DFT results

Task: estimate the RPBE result for a Si dangling bond bonded to two C atoms and one N atom near the interface between nitrided SiO₂ and 4H-SiC(112̄0) (0.6 Å into the 4H-SiC from interface 1, total charge 0, reaction: Si-F + H2O → Si-OH + HF) (remark: one path at one site in one model; an end point may not be fully relaxed; the reactants have a lower arrangement; not checked against measurements).
Answer: energy of the initial state with respect to a lone neutral passivated site and a free H2O molecule 1.17 eV

Task: estimate the RPBE result for a Si DB (back bonds: 2 Ge, 1 O) near the HfO2/SiO2/Si0.75Ge0.25(001) interface (Si0.75Ge0.25 pseudomorphic to Si) (0.4 Å into the Si0.75Ge0.25 from interface 4, the lower (001) face of Si0.75Ge0.25 against SiO2, total charge 0, reaction: among the atoms of Si-Cl + H2O, a step that breaks Si-Cl and forms Si-O, Hf-Cl and Cl-H) (remark: one path at one site in one model; the reactants have a lower arrangement; not checked against measurements).
Answer: energy of the initial state with respect to a lone neutral passivated site and a free H2O molecule 0.97 eV

Task: estimate the HISS result for a Si dangling bond (backed by two N and one O) near the interface of Si2N2O on Si(001) (3.5 Å into the amorphous Si2N2O from interface 1, total charge 0, reaction: Si-H + H2O → Si-OH + H2) (remark: one path at one site in one model; not checked against measurements).
Answer: energy of the initial state with respect to a lone neutral passivated site and a free H2O molecule 0.19 eV, transition-state energy relative to the isolated neutral passivated site and gas-phase H2O 2.06 eV and final-state energy relative to the isolated neutral passivated site and gas-phase H2O 0.06 eV

Q: What does r²SCAN give for a Si dangling bond (backed by three N) near the interface of Si3N4 on the polar faces of GaN (1.0 Å into the amorphous Si3N4 from interface 2, the N face, (000-1), of GaN against Si3N4, total charge 0, reaction: Si-H + H2O → Si-OH + H2) (remark: one path at one site in one model; not checked against measurements)?
A: The energy of the initial state with respect to a lone neutral passivated site and a free H2O molecule is -0.18 eV, the transition-state energy relative to the isolated neutral passivated site and gas-phase H2O is 1.65 eV and the final-state energy relative to the isolated neutral passivated site and gas-phase H2O is 0.14 eV.

Q: What does HISS give for a near-interface Ge dangling bond with three O back-bonds at GeO2/Ge(001) (3.7 Å into the amorphous GeO2 from interface 2, total charge 0, reaction: Ge-H + H2O → Ge-OH + H2) (remark: one path at one site in one model; not checked against measurements)?
A: The energy of the initial state with respect to a lone neutral passivated site and a free H2O molecule is -0.43 eV and the transition-state energy relative to the isolated neutral passivated site and gas-phase H2O is 2.02 eV.

Task: estimate the HISS result for a Si dangling bond (backed by two Si and one Ge, a model of the Pb1 centre) near the interface of SiO2 on strained Si0.75Ge0.25(001), lattice-matched in-plane to Si (1.0 Å into the Si0.75Ge0.25 from interface 1, total charge 0, reaction: Si-H + H2O → Si-OH + H2) (remark: one path at one site in one model; not checked against measurements).
Answer: energy of the initial state with respect to a lone neutral passivated site and a free H2O molecule -0.08 eV and transition-state energy relative to the isolated neutral passivated site and gas-phase H2O 2.27 eV

Task: estimate the RPBE result for near-interface trivalent silicon (two N back bonds, one O back bond), Si4O5N2 on Si(001) (1.9 Å into the amorphous Si4O5N2 from interface 1, total charge 0, reaction: Si-H + H2O → Si-OH + H2) (remark: one path at one site in one model; not checked against measurements).
Answer: energy of the initial state with respect to a lone neutral passivated site and a free H2O molecule -0.01 eV, transition-state energy relative to the isolated neutral passivated site and gas-phase H2O 1.94 eV and final-state energy relative to the isolated neutral passivated site and gas-phase H2O -0.41 eV